First-principles data

According to r²SCAN+rVV10, monoclinic (P21/c) Hf0.5Zr0.5O2 with Pr on 12.5% of the cation sites and compensating vacancies on 3.12% of the O sites (stress-free, one quasi-random Hf14Zr14Pr4O62 cell) has an average effective coordination number of Pr of 6.7, an average bond length l_av of Pr of 2.369 angstrom, an average effective coordination number of Hf of 6.5, an average bond length l_av of Hf of 2.122 angstrom, an average effective coordination number of Zr of 6.5 and an average bond length l_av of Zr of 2.140 angstrom.